Formula; System; Functional; Remark; Electric quadrupole coupling constant C_Q of the O-17 nucleus [MHz]
low-density amorphous structure of InGaZnO4 at 4.75 grams per cubic centimetre; O atom (bonded to 2 In and 2 Zn at 1.91 to 2.18 Å), defect-free, quenched sample 7; r2SCAN with semicore states; "such values missed their lab check; a learned potential made the glass"; -3.56